When C18H14O2S2 (P-1) (at 4 GPa) is calculated with PBEsol+D3(BJ) (remark: doubtful), the hole mass (harmonic mean over directions) is 1.245 m_e.